First-principles data

According to r2SCAN + T-matrix and Boltzmann transport, substitutional Nb on the Ga site (NbGa) in rhombohedral ZnInGaO₄ (#160) (orientationally averaged, ordered configuration, 1×10²⁰ cm⁻³ defects in the +2 charge state, without scattering by free carriers) (remark: this method missed its lab check on dopants that give free carriers; the defect's scattering is probably a little low; the real, disordered material conducts heat much less well) has a lattice thermal conductivity at 300 K with defect scattering from force-constant changes only of 22.4 W/(m·K).
According to r2SCAN + T-matrix and Boltzmann transport, substitutional As on the O site (AsO) in alpha-BeO (direction-averaged, q = -1, n_def = 1e20 cm⁻³, carrier-phonon scattering not included) (remark: this method missed its lab check on dopants that give free carriers; the defect's scattering is probably a little low; the change in the bonds probably reaches beyond the atoms calculated) has a lattice thermal conductivity at 300 K with defect scattering from force-constant changes only of 180 W/(m·K).